First-principles data

## Zr2SnBaO6 [Pmm2], -1% equibiaxial strain in (001)
DFT (PBEsol) results
electron effective mass: 0.77 mₑ